D0a Cu3Al was studied in EAM (force field) (remark: doubtful: it relaxed to a cell whose proportions differ from the given one's by over 8%), where its average volume per atom equals 13.2 Å^3/atom. Within revTPSS, Pb6S5Se (space group C2/m) (+3% biaxial strain in the (001) plane) is found to have a calculated minimum direct band gap of 0.482 eV. Si3As3N (space group P63/m) (-1.5% biaxial strain in the (0001) plane) was studied in GGA-PBEsol, where its average volume per atom equals 19.9 Å^3/atom. When Pt (Fm-3m) is measured, the bulk modulus is 282.7 GPa (fcc, 300 K). platinum (Pt) was studied in GGA-PBEsol (remark: doubtful), where its compression modulus equals 284 GPa.